DFT results

With rev-vdW-DF2, we obtain for a 5-layer stack of MoS2 in AbA BcB CbC BcB CaC stacking (atomic planes listed from the bottom, A/B/C for anions and a/b/c for cations) (remark: not checked against measurements) a difference in mean electrostatic potential at the atomic sites (layer 2 minus layer 1, counted from the bottom) of -53.0 mV, a difference in mean electrostatic potential at the atomic sites (layer 3 minus layer 2, counted from the bottom) of -1.5 mV, a difference in mean electrostatic potential at the atomic sites (layer 4 minus layer 3, counted from the bottom) of 0.2 mV and a difference in mean electrostatic potential at the atomic sites (layer 5 minus layer 4, counted from the bottom) of -69.8 mV.
Calculations on a substitutional Ta impurity at a lattice site 5.4 Å beneath the (100) surface of Cu with BEEF-vdW on rescaled rev-vdW-DF2 geometries (remark: the same calculation in rev-vdW-DF2 missed its lab check on pure metals) yield a substitution energy of Ta for Cu relative to bulk Ta and bulk Cu of 1.16 eV.
Calculations on a single Cu adatom on bare WC(0001), ending in W with r2SCAN+rVV10 yield a shortest adatom–W bond length at the saddle point of the hop with the lowest activation energy of 2.48 Å, a vertical distance above the clean surface's outermost atom at the saddle of the minimum-barrier hop of 1.97 Å, a Bader charge in the transition state (TS) of the easiest hop of -0.20 e and an absolute Hirshfeld spin moment of the adatom at the saddle point of the easiest hop of 0.00 Bohr magnetons.
Calculations on the etch step H2O2(g) → H2O (near the surface, with no covalent bond to it) + O (on its neighbour Si and the site's own Si), with the surface's Si-Si (the named bond) parted (the first reaction of H2O2 near the Si-Si back bond of (*Si)2Si(OH)2; once the site has reacted with 1 H2O) on dimer-reconstructed Si(100)-(2×1) surface with each dimer atom capped by one H (in-plane supercell area: 1.18 nm2) with transition-state theory on RPBE//r2SCAN+rVV10 (remark: r2SCAN+rVV10 missed its lab check on barriers; another bond may react more easily) yield a log10 of the rate per vacant site in s⁻¹ for barrier crossing from the gas phase, 1 Torr and 25 °C of -10.1, a log10 of the rate per vacant site in s⁻¹ for barrier crossing from the gas phase, 1 Torr and 250 °C of -5.3, a log10 of the rate per vacant site in s⁻¹ for barrier crossing from the gas phase, 1 Torr and 600 °C of -2.5 and a log10 k_ads→TS (s⁻¹) at 25 °C, adsorbed state as reactant of -0.7.
Calculations on the reaction AlH3Cl* + RuCl3* → RuHCl3* + AlH2Cl* on Al-terminated RuAl(100) with harmonic transition-state theory on rev-vdW-DF2 (remark: this method missed its lab check on barriers; a bond is so stretched that an adsorbate may be little more than its pieces; the barrier may be far too high, as the path may not begin at the reactant's lowest pose; no saddle was found on the path) yield a base-10 logarithm of the per-site forward rate constant in s⁻¹ at 200 °C and unit coverages of 5.2, a base-10 logarithm of the per-site forward rate constant in s⁻¹ at 300 °C and unit coverages of 6.9 and a base-10 logarithm of the per-site forward rate constant in s⁻¹ at 400 °C and unit coverages of 8.0.
Calculations on cubic rocksalt (B1) Al0.83Sc0.17N with 4.17% gadolinium substitution on the cation sublattice (unstressed, disorder represented by a single Al38Sc8Gd2N48 quasirandom cell) with r2SCAN+rVV10 (remark: not checked against measurements) yield a lattice parameter a of 4.183 Å.
With rev-vdW-DF2 on r2SCAN+rVV10 geometries, we obtain for the reaction Si-N + CH3OH → Si-OCH3 + H-N of one molecule with one Si-N bond in hydrogenated amorphous silicon carbonitride (a-SiCN:H, 39 at.% H, Si36N22C28H54 cell) (typical-bond average, N = 3) (remark: barely checked against measurements; the glass is a bond-switching model; probably about 0.2 eV too low, to judge by coupled cluster on molecules; at some sites the attacked bond doesn't fully break) an energy of the activated complex relative to the free gas and the bare glass of 1.79 eV and a reaction barrier measured from the molecule's most stable state beside the bond of 2.30 eV.
With DFT (LDA), we obtain for wurtzite AlN with B on 4.17% of the cation sites ((0001) film at -2% biaxial strain, one quasi-random Al46B2N48 cell, uniform polarization reversal through the layered hexagonal structure) a half of the polarisation reversal 2P_s along the c-axis of 148.4 μC/cm2.
Calculations on the band of the bend of OH bonded to two Al (the highest in wavenumber of 4 such; one mode per cell) at the reacting site after the step O-H* + MoOCl4 → O-MoOCl3* + HCl on hydroxylated α-Al2O3(0001) with a bridging OH density of 15.3 nm⁻² (slab model with a cell area of 1.4 nm²) with DFT-PBEsol (remark: such values missed their lab check in r2SCAN+rVV10; the product may have lower forms) yield a harmonic frequency of 983 1/cm.
Calculations on SiI2N(CH3)2* → N(CH3)2* + SiI2* on Si-terminated C54-TiSi2(111) with RPBE//rev-vdW-DF2 (remark: not checked against measurements) yield a Δ_rE for separately adsorbed species of 0.17 eV.
Calculations on the reaction BH* → B* + H* on Ru(10-15) with optB88-vdW//rev-vdW-DF2 (remark: the same calculation in rev-vdW-DF2 missed its lab check) yield an E_a from the adsorbed reactant of 0.18 eV.
With optB88-vdW//rev-vdW-DF2, we obtain for the CH2CHC + O → CHCHC + OH reaction with all species adsorbed on Ir(111) (remark: the same calculation in rev-vdW-DF2 missed its lab check) an energy barrier measured from the isolated adsorbed reactants of 1.45 eV.
Calculations on the gas-phase dissociative electron attachment e⁻ + AsH2(NEtMe) → AsH(NEtMe)⁻ + H with B2GP-PLYP-D3(BJ)//ωB97X-D3(BJ) (remark: not checked against measurements) yield a minimum energy thermochemically required for the reaction at 0 K of 1.87 eV.
Calculations on a freestanding (101)-oriented HfO2 thin film 8 cation layers thick, cut from the ferroelectric orthorhombic Pca2_1 phase (polar c axis, F⁻ adsorption on the positive face and H⁺ adsorption on the negative face, 1 of each per 36 Å² surface cell) with r2SCAN on r2SCAN+rVV10 geometries (remark: not checked against measurements; sensitive to the arrangement of H) yield a vacuum-level shift on going from the negatively to the positively polarised face of 0.89 eV.
Calculations on substitutional Cl at the N site in a freestanding β-ZrNCl monolayer with DFT-HSE06 yield a lowest-energy charge state for a mid-gap Fermi level of 2 e, a highest stable charge state of 2 e and a lowest stable charge state of 0.00 e.
Calculations on gaseous Mo(iPr)Cl5 (name: pentachloro(isopropyl)molybdenum) with ωB97M-V//ωB97X-D3(BJ) yield a Mo 4d contribution to the orbital occupied by the extra electron at the optimized anion geometry of 64 %, a Cl 3p contribution to the orbital occupied by the extra electron at the optimized anion geometry of 33 % and a √⟨r²⟩ of the excess-electron orbital at the anion's equilibrium structure of 1.7 Å.
With harmonic transition-state theory on optB88-vdW//rev-vdW-DF2, we obtain for the reaction CHNH* → CNH* + H* on Mo/N-terminated β-Mo2N(001) (remark: the same calculation in rev-vdW-DF2 missed its lab check on barriers; the program warned about an electronic state) a lg(k_rev/s⁻¹) at 300 °C, site-normalised, unit coverages of 8.2.
With DD-PBE0, we obtain for N on O's site in amorphous In-Ga oxide (In:Ga = 1:5) (at an O site originally bonded to Ga at 1.85 Å, Ga at 1.86 Å, In at 2.18 Å, Fermi level at the conduction band minimum, against ½N2 and ½O2) (remark: a learned potential made the glass; not checked against measurements, and a related check on crystals missed; a single hole may be bound too weakly; one site in one model) an E_f (q = 0) of 4.48 eV.
With r2SCAN+rVV10, we obtain for the band of the rock of NH2 bonded to Si (3 modes per cell) at the reacting site before the step N-H* + HfCp(NMe2)3 → N-Hf(C5H5)(NMe2)2* + HNMe2 on β-Si3N4(0001) with 6.0 NH2 and 6.0 NH per nm² (1.5 nm² cell) (remark: such values missed their lab check in r2SCAN+rVV10) a mean harmonic wavenumber weighted by IR intensity of 875 1/cm and a harmonic wavenumber with deuterium substituted for hydrogen of 694 1/cm.
With scalar-relativistic Hartree-Fock, we obtain for an isolated pair of neutral Na and Pd atoms (lowest electronic state found, relative to the separate atoms) (remark: not checked against measurements) an interatomic potential energy U(r) at r = 1.1 Å of 55.43 eV, an interatomic potential energy U(r) at r = 1.2 Å of 35.72 eV, an interatomic potential energy U(r) at r = 1.3 Å of 22.88 eV, an interatomic potential energy U(r) at r = 1.4 Å of 14.85 eV, an interatomic potential energy U(r) at r = 1.5 Å of 9.813 eV and an interatomic potential energy U(r) at r = 1.6 Å of 6.545 eV.
With r2SCAN+rVV10, we obtain for a hexagonal wurtzite GaN(0001) slab between the Zr-terminated (111) surfaces of two ZrN electrodes shorted together (d = 8 cation planes, B1-phase ZrN strained to be commensurate with the film, one domain, abrupt junctions, P pointing toward higher plane numbers) (remark: not checked against measurements) a Bader charge averaged over the cations in cation plane 1 of 1.53 e, a Bader charge averaged over the cations in cation plane 2 of 1.61 e, a Bader charge averaged over the cations in cation plane 3 of 1.61 e, a Bader charge averaged over the cations in cation plane 4 of 1.62 e, a Bader charge averaged over the cations in cation plane 5 of 1.62 e and a Bader charge averaged over the cations in cation plane 6 of 1.62 e.
Calculations on the reactant complex of the gas-phase protolysis MoO2Cl2 + H2O2 → MoO2(OOH)Cl + HCl (singlet) with r2SCAN-D4//ωB97X-D3(BJ) (remark: not checked against measurements) yield a H_rel (298 K, separated reactants as zero) of -37.5 kJ mol⁻¹.
Calculations on an O atom (bonded to 2 Ga and 1 Zn; 3.11 Å from the defect) at an O vacancy (charge 0; the missing O was bonded to 2 Ga and 1 Zn; nearest metals Ga at 1.5 Å, Ga at 1.8 Å, Ga at 3.2 Å, Zn at 3.3 Å and Zn at 3.4 Å) in amorphous In-Ga-Zn-O (In:Ga:Zn = 1:1:2) with HSE06 on r2SCAN geometries (remark: such values missed their lab check; a learned potential made the glass; includes a lasting rearrangement of the glass) yield a NQCC C_Q for ¹⁷O of 4.70 MHz.
Calculations on a free-standing (0001) nanofilm (thickness 0.48 nm) of MoP in No. 187 (3 atomic layers thick, P-terminated top and bottom, current in the [11-20] direction at 300 K) with DFT-r2SCAN (remark: not checked against measurements; a lower magnetic state may have been missed) yield a ballistic conductance per unit width for a Fermi level shift of -0.2 eV of 8.21 G₀/nm, a ballistic conductance per unit width for a Fermi level shift of -0.1 eV of 8.14 G₀/nm, a ballistic conductance per unit width for a Fermi level shift of +0.1 eV of 8.05 G₀/nm and a ballistic conductance per unit width for a Fermi level shift of +0.2 eV of 8.14 G₀/nm.
With DFT-r2SCAN, we obtain for the hop of a single Co impurity into an adjacent Ta vacancy in Ta in No. 229 (d = 2.86 Å, Δ(x, y, z) = (0.5, 0.5, 0.5) in fractional coordinates) (remark: not checked against measurements) an activation barrier for the jump of 1.03 eV.
With rev-vdW-DF2//r2SCAN+rVV10, we obtain for the reaction O-SiHCl2* + NH3 → O-SiHCl(NH2)* + HCl (co-reactant's ligand exchange; following O-H* + SiHCl3 → O-SiHCl2* + HCl; the grafted Si is bonded to one O of the surface) on α-cristobalite SiO2(101) with 4.9 Q3 silanols (single Si-OH) per nm² (1.63 nm² simulation cell) (remark: r2SCAN+rVV10 missed its lab check on barriers) an activation barrier from the adsorbed state of 0.43 eV, an E_TS relative to separated reactants of -0.21 eV, a reverse barrier (from the adsorbed state) of 0.32 eV and an energetic span δE, max(E_j − E_i) with state j after state i, desorption included of 0.81 eV.
With LAK on r2SCAN geometries, we obtain for an O atom (bonded to 2 Ga and 1 Zn; 3.27 Å from the defect) at an O vacancy (charge 0; the missing O was bonded to 1 Ga and 2 Zn; nearest metals Zn at 1.4 Å, Ga at 1.5 Å, Zn at 2.2 Å, Ga at 3.2 Å and Ga at 3.5 Å) in amorphous Ga-Zn mixed oxide with a molar Ga-to-Zn ratio of 1:2 (remark: such values missed their lab check; a learned potential made the glass; the sign means little, as η is near 1) a NQCC C_Q for ¹⁷O of 4.56 MHz.
Calculations on the dissociative (e,2e) reaction of gas-phase GeF(OH) leading to neutral Ge(OH) and the F⁺ ion with ωB97M-V//ωB97X-D3(BJ) (remark: not checked against measurements) yield a minimum energy thermochemically required for the reaction at 0 K of 23.10 eV.
With DFT-r2SCAN, we obtain for polar orthorhombic (Pca21) Hf0.5Zr0.5O2 with Al on 6.25% of the cation sites, Sc on 6.25% of the cation sites and compensating vacancies on 3.12% of the O sites (stress-free, one quasi-random Hf14Zr14Al2Sc2O62 cell, uniform polarization reversal with oxygen crossing the cation planes, through Pbcm) (remark: the same calculation in r2SCAN+rVV10 missed its lab check; a more distorted form of the stress-free polar phase is lower; real films switch at far lower fields) an intrinsic coercive field for forward switching, from the steepest slope of the energy path of 15.8 MV/cm and a homogeneous-switching coercive field from the path's steepest slope, backward of 15.5 MV/cm.
With optB88-vdW//rev-vdW-DF2, we obtain for the loss of one H atom from adsorbed CH3CHC to the Co(0001) surface, leaving CH2CHC* and H* (remark: the same calculation in rev-vdW-DF2 missed its lab check) an E_a from the adsorbed reactant of 0.95 eV.
With PBE0-D3(BJ), we obtain for the gas-phase reaction GeMe3(vinyl) → GeHMe3 + C2H2 (remark: not checked against measurements) an enthalpy of reaction at 298 K of 185.6 kJ mol⁻¹ and a ΔS(298 K, 1 bar) for the reaction of 135 J/(mol K).
With r2SCAN+rVV10, we obtain for the reaction O-H* + MoOCl4 → O-MoOCl3* + HCl on 4H-SiC(0001) with each outermost Si atom capped by a single OH (0.98 nm² periodic slab model) (remark: on the hexagonally stacked one of this polytype's two terraces) a Bader charge of the reacting Mo atom at the transition state of 2.51 e and a Bader charge of the reacting Cl atom at the transition state of -0.44 e.